Formula & Symmetry & Case & expt. & Functional & Remark & Valence band maximum below the vacuum level [eV] \\
\hline
4H-ZnSe & P63mc & (10-10) surface plane, t_film = 10.4 Å & ZnSe (F-43m): ionisation energy = 6.82 eV (vacuum-cleaved surface) & DFT-PBEsol & - & 5.56 \\
ordered In0.5Ga0.5S & P63mc & ultrathin sheet, 1L nanosheet & - & PBE+D3(BJ) & doubtful & 6.21 \\
ordered Cs0.5K0.5Br & - & slab cut parallel to the (11-20) plane, roughly 7 Å in thickness, outermost Cs sites occupied by Na & - & DFT-PBE & - & 5.99 \\
ordered Sn0.5Ge0.5 & P3m1 & (11-20) surface plane, H-capped slab of thickness 8.6 Å & - & PBE+D3 & - & 4.46 \\
Sb2POCl & P4/nmm & (100) surface plane, t_film = 3.9 Å & - & DFT-PBE & - & 4.91 \\
AlN & - & (11-20) surface plane, t_film = 9.4 Å & AlN (P63mc): ionisation energy = 9.5 eV (air-exposed epitaxial film, unchanged after sputter and anneal, synchrotron ARUPS) & revPBE & - & 5.72 \\
GeSb2SeTe3 & Cm & ultrathin sheet, 1L nanosheet & - & rev-vdW-DF2 & doubtful & 4.92 \\
Pt3S2Se4 & C2/m & sheet, 2 layers & - & PBE+D3(BJ) & - & 4.99 \\